{"formula": "monoclinic BiSr8Sb2AsBr4", "sg": "Pm", "xc": "TPSSh", "remark": "doubtful: it includes the strain energy of another functional's geometry", "Sr4SbAsBr2–Sr4BiSbBr2 mixing energy (P21/m endmembers as reference) [meV per atom]": 3.593}